{"formula": "monoclinic Ba2Mn2Fe7GaO16", "sg": "Pc, monoclinic", "xc": "r2SCAN+U", "shear modulus [GPa]": 46, "modulus of elasticity in tension [GPa]": 122}
{"formula": "TaPt2", "sg": "I4/mmm", "xc": "r²SCAN", "shear modulus [GPa]": 82.4, "modulus of elasticity in tension [GPa]": 224}